DFT results

With r2SCAN, we obtain for the neutral Sr vacancy in orthorhombic NaSrRu$_2$O$_6$ (Pmc2$_1$) (40-atom cell) a largest spin moment on one atom of 1.453 μB.

Calculations on La3Fe5O12 (Ia-3d) with TM yield a largest spin moment on one atom of 3.716 μB.

Calculations on tetragonal RaCrS$_2$ (P4/nmm) with HSE12s yield a largest spin moment on one atom of 3.498 μB.

Calculations on S substituting for N (site 1 of 3) in rhombohedral Hf$_3$Cr$_2$C$_2$N$_3$ (R3m) (1 in 12) with HISS yield a largest spin moment on one atom of 2.707 μB.